{"formula": "interstitial N at the asymmetric 52.2° grain boundary (3 -4 0)/(2 -11 10) (Σ75) in bcc Mo", "case": "site ranked 18 of 147 from the most stable by a learned potential, 0.67 solute atoms per nm²", "xc": "PBEsol + Landauer transport", "remark": "the same calculation in r2SCAN missed its lab check on pure metals' clean boundaries", "excess specific resistance relative to the clean boundary [fΩ m²]": 0.034, "resistance–area product (RA) [fΩ m²]": 0.940, "mean electron reflection probability for incidence from the (3 -4 0) grain [%]": 53.7, "mean electron reflection probability for incidence from the (2 -11 10) grain [%]": 53.0, "area-normalised Landauer conductance, G/A [×10¹⁵ S/m²]": 0.5674}
{"formula": "sulfur-containing Σ = 3 (112)[1-10] symmetrical tilt boundary in face-centred cubic Ir", "case": "substituting for Ir, 2.76 solute atoms per nm²", "xc": "PBEsol + Landauer transport", "remark": "the same calculation in r2SCAN missed its lab check on pure metals' clean boundaries; may not be converged", "excess specific resistance relative to the clean boundary [fΩ m²]": 0.114, "resistance–area product (RA) [fΩ m²]": 0.676, "average reflection probability R [%]": 57.6, "area-normalised Landauer conductance, G/A [×10¹⁵ S/m²]": 0.8515}
{"formula": "Cl at the Σ13 (320)[001] symmetric tilt grain boundary in fcc Cu", "case": "substituting for Cu, 1.45 solute atoms per nm²", "xc": "PBEsol + Landauer transport", "remark": "the same calculation in r2SCAN missed its lab check on pure metals' clean boundaries; may not be converged", "excess specific resistance relative to the clean boundary [fΩ m²]": 0.223, "resistance–area product (RA) [fΩ m²]": 0.339, "average reflection probability R [%]": 28.3, "area-normalised Landauer conductance, G/A [×10¹⁵ S/m²]": 0.8362}
{"formula": "C solute at the (10-12)[1-210] STGB in hcp Ru", "case": "interstitial, 2.92 solute atoms per nm²", "xc": "LAK + Landauer transport", "remark": "the same calculation in r2SCAN missed its lab check on pure metals' clean boundaries; may not be converged", "excess specific resistance relative to the clean boundary [fΩ m²]": -0.002, "resistance–area product (RA) [fΩ m²]": 0.549, "average reflection probability R [%]": 48.9, "area-normalised Landauer conductance, G/A [×10¹⁵ S/m²]": 0.8914}
{"formula": "Ti segregated at the fcc Rh Σ5 (310)[001] symmetric tilt GB", "case": "substituting for Rh, 1.09 solute atoms per nm²", "xc": "r2SCAN + Landauer transport", "remark": "this method missed its lab check on pure metals' clean boundaries; may not be converged", "excess specific resistance relative to the clean boundary [fΩ m²]": 0.036, "resistance–area product (RA) [fΩ m²]": 0.561, "average reflection probability R [%]": 57.0, "area-normalised Landauer conductance, G/A [×10¹⁵ S/m²]": 1.017}
{"formula": "CsCl-type RuAl Σ3 (111)[1-10] symmetric tilt boundary with interstitial F", "case": "1.62 solute atoms per nm²", "xc": "LAK + Landauer transport", "remark": "the same calculation in r2SCAN missed its lab check on pure metals' clean boundaries; may not be converged", "excess specific resistance relative to the clean boundary [fΩ m²]": -0.22, "resistance–area product (RA) [fΩ m²]": 1.30, "average reflection probability R [%]": 64.4, "area-normalised Landauer conductance, G/A [×10¹⁵ S/m²]": 0.4935}
{"formula": "Ru substituting for Al at the Σ3 (112)[1-10] symmetric tilt grain boundary in CsCl-type NiAl", "case": "1.24 solute atoms per nm²", "xc": "LAK + Landauer transport", "remark": "the same calculation in r2SCAN missed its lab check on pure metals' clean boundaries; a lower, rearranged form isn't counted; may not be converged", "excess specific resistance relative to the clean boundary [fΩ m²]": 0.174, "resistance–area product (RA) [fΩ m²]": 0.480, "average reflection probability R [%]": 33.4, "area-normalised Landauer conductance, G/A [×10¹⁵ S/m²]": 0.6960}